{"compound": "GeTe", "space_group": "R-3m", "experiment": "GeTe (R3m): density = 6.14 g/cm³", "method": "vdW-DF-cx", "calculated density [g/cm³]": 6.07, "D(E_F) [per eV per atom]": 0.061}
{"compound": "Fe2PdSe3", "space_group": "Cmme", "method": "r²SCAN+rVV10", "calculated density [g/cm³]": 6.08, "energy above the lowest-energy combination of other phases [meV/atom]": 56, "atomization energy per atom [eV/atom]": 4.05, "D(E_F) [per eV per atom]": 0.75}
{"compound": "orthorhombic TiMoF₈ (titanium molybdenum fluoride)", "space_group": "Cmmm", "method": "r²SCAN+U+rVV10", "calculated density [g/cm³]": 4.05}
{"compound": "monoclinic Ni₃In₂Bi₅ intermetallic", "space_group": "P2/m", "method": "r²SCAN+rVV10", "calculated density [g/cm³]": 9.67, "energy above the lowest-energy combination of other phases [meV/atom]": 34, "atomization energy per atom [eV/atom]": 3.33, "D(E_F) [per eV per atom]": 0.38}
{"compound": "ZnScO2", "space_group": "P3", "method": "r²SCAN", "calculated density [g/cm³]": 4.77, "energy above the lowest-energy combination of other phases [meV/atom]": 134, "atomization energy per atom [eV/atom]": 5.48, "D(E_F) [per eV per atom]": 0.12}
{"compound": "triclinic ScMo₂N₃ (scandium molybdenum nitride)", "space_group": "P1̄", "method": "r²SCAN", "calculated density [g/cm³]": 7.39, "energy above the lowest-energy combination of other phases [meV/atom]": 27, "atomization energy per atom [eV/atom]": 6.01}
{"compound": "MgZn3S4", "space_group": "C2", "method": "r²SCAN", "calculated density [g/cm³]": 4.08, "energy above the lowest-energy combination of other phases [meV/atom]": 156, "atomization energy per atom [eV/atom]": 3.24}
{"compound": "trigonal Na₂CoN (sodium cobalt nitride)", "space_group": "P3̄m1", "method": "r²SCAN", "calculated density [g/cm³]": 3.15, "energy above the lowest-energy combination of other phases [meV/atom]": -50, "atomization energy per atom [eV/atom]": 3.04}
{"compound": "monoclinic SrAg₃GaSe₄ (strontium silver gallium selenide)", "space_group": "C2/c", "method": "r²SCAN", "calculated density [g/cm³]": 6.23, "energy above the lowest-energy combination of other phases [meV/atom]": 43, "atomization energy per atom [eV/atom]": 3.37}
{"compound": "triclinic FeSi₃P₅", "space_group": "P1", "method": "r²SCAN+rVV10", "calculated density [g/cm³]": 3.47, "energy above the lowest-energy combination of other phases [meV/atom]": 54, "atomization energy per atom [eV/atom]": 4.35, "D(E_F) [per eV per atom]": 0.03}
{"compound": "monoclinic VPo₂", "space_group": "C2/m", "method": "r²SCAN+rVV10", "calculated density [g/cm³]": 9.13, "energy above the lowest-energy combination of other phases [meV/atom]": 72, "atomization energy per atom [eV/atom]": 3.46, "D(E_F) [per eV per atom]": 0.52}
{"compound": "rhombohedral CrVO₃ (chromium vanadium oxide)", "space_group": "R3c", "method": "r²SCAN+U", "calculated density [g/cm³]": 5.05, "energy above the lowest-energy combination of other phases [meV/atom]": 8}
{"compound": "orthorhombic AuHfO₃ (gold hafnium oxide)", "space_group": "Pmmm", "method": "r²SCAN", "calculated density [g/cm³]": 9.66, "atomization energy per atom [eV/atom]": 5.90, "D(E_F) [per eV per atom]": 0.177}
{"compound": "LiHfPtAl", "space_group": "P63mc", "method": "r²SCAN", "calculated density [g/cm³]": 10.21, "energy above the lowest-energy combination of other phases [meV/atom]": 202, "atomization energy per atom [eV/atom]": 5.07, "D(E_F) [per eV per atom]": 0.36}
{"compound": "monoclinic LiNi₃O₆ (lithium nickel oxide)", "space_group": "C2/m", "method": "r²SCAN+U+rVV10", "calculated density [g/cm³]": 4.77, "energy above the lowest-energy combination of other phases [meV/atom]": 74}
{"compound": "MnNi2", "space_group": "I4/mmm", "method": "r²SCAN", "calculated density [g/cm³]": 8.43, "energy above the lowest-energy combination of other phases [meV/atom]": 110, "atomization energy per atom [eV/atom]": 4.30, "D(E_F) [per eV per atom]": 0.83}
{"compound": "cubic NiSc₃O₆ (nickel scandium oxide)", "space_group": "Pa3̄", "method": "r²SCAN+U", "calculated density [g/cm³]": 4.23, "energy above the lowest-energy combination of other phases [meV/atom]": 80}
{"compound": "rhombohedral Co₂Al₂S₅ (cobalt aluminum sulfide)", "space_group": "R3m", "method": "r²SCAN+rVV10", "calculated density [g/cm³]": 3.49, "energy above the lowest-energy combination of other phases [meV/atom]": 25, "atomization energy per atom [eV/atom]": 4.56}
{"compound": "monoclinic Sc₃AsO₆", "space_group": "P2₁/c", "method": "r²SCAN+rVV10", "calculated density [g/cm³]": 4.16, "energy above the lowest-energy combination of other phases [meV/atom]": 113, "atomization energy per atom [eV/atom]": 6.43}
{"compound": "Li3In2Se4F", "space_group": "Cmc21", "method": "r²SCAN", "calculated density [g/cm³]": 4.22, "energy above the lowest-energy combination of other phases [meV/atom]": 30, "atomization energy per atom [eV/atom]": 3.50}
{"compound": "rhombohedral MgBeMo₂N₄ (magnesium beryllium molybdenum nitride)", "space_group": "R3m", "method": "r²SCAN", "calculated density [g/cm³]": 6.29, "energy above the lowest-energy combination of other phases [meV/atom]": 45, "atomization energy per atom [eV/atom]": 5.44, "D(E_F) [per eV per atom]": 0.05}
{"compound": "PtSnS2", "space_group": "Pmn21", "method": "r²SCAN+rVV10", "calculated density [g/cm³]": 8.16, "energy above the lowest-energy combination of other phases [meV/atom]": 42, "atomization energy per atom [eV/atom]": 4.49, "D(E_F) [per eV per atom]": 0.03}
{"compound": "rhombohedral NbOF", "space_group": "R3̄", "method": "r²SCAN", "calculated density [g/cm³]": 5.03, "energy above the lowest-energy combination of other phases [meV/atom]": 80, "atomization energy per atom [eV/atom]": 6.15, "D(E_F) [per eV per atom]": 0.33}
{"compound": "orthorhombic CaV₄CoInSi", "space_group": "Cmcm", "method": "r²SCAN", "calculated density [g/cm³]": 5.42, "energy above the lowest-energy combination of other phases [meV/atom]": 72, "atomization energy per atom [eV/atom]": 4.44, "D(E_F) [per eV per atom]": 0.78}
{"compound": "CoWO3(SeO4)", "space_group": "Cm", "method": "r²SCAN+U+rVV10", "calculated density [g/cm³]": 5.23, "energy above the lowest-energy combination of other phases [meV/atom]": 205}
{"compound": "monoclinic Al₂RhO₅ (aluminum rhodium oxide)", "space_group": "P2₁/c", "method": "r²SCAN", "calculated density [g/cm³]": 5.35, "atomization energy per atom [eV/atom]": 5.71, "D(E_F) [per eV per atom]": 0.069}
{"compound": "tetragonal Mn₂IrCuSb₂ (manganese iridium copper antimonide)", "space_group": "I4̄2d", "method": "r²SCAN", "calculated density [g/cm³]": 8.94, "energy above the lowest-energy combination of other phases [meV/atom]": 9, "atomization energy per atom [eV/atom]": 4.05, "D(E_F) [per eV per atom]": 0.28}
{"compound": "monoclinic Hg₃Bi₂P₄ (mercury bismuth phosphide)", "space_group": "Pm", "method": "r²SCAN+rVV10", "calculated density [g/cm³]": 8.27, "energy above the lowest-energy combination of other phases [meV/atom]": 44, "atomization energy per atom [eV/atom]": 2.35, "D(E_F) [per eV per atom]": 0.09}
{"compound": "trigonal NiS (nickel(II) sulfide)", "space_group": "P3̄m1", "experiment": "NiS (phase not stated): cohesive energy = 797 kJ/mol (heats of formation); NiS (rhombohedral, R3m): density = 5.5 g/cm³", "method": "r²SCAN+rVV10", "calculated density [g/cm³]": 4.70, "atomization energy per atom [eV/atom]": 4.38, "D(E_F) [per eV per atom]": 0.831}
{"compound": "MnFeHfN3", "space_group": "Pnma", "method": "r²SCAN", "calculated density [g/cm³]": 8.64, "energy above the lowest-energy combination of other phases [meV/atom]": 75, "atomization energy per atom [eV/atom]": 5.65, "D(E_F) [per eV per atom]": 0.11}
{"compound": "MgAl2SiO6", "space_group": "Cmcm", "method": "r²SCAN", "calculated density [g/cm³]": 3.56, "atomization energy per atom [eV/atom]": 6.20}
{"compound": "orthorhombic SnSb₂O₇", "space_group": "Pnma", "method": "r²SCAN+rVV10", "calculated density [g/cm³]": 6.76, "energy above the lowest-energy combination of other phases [meV/atom]": 8, "atomization energy per atom [eV/atom]": 4.52}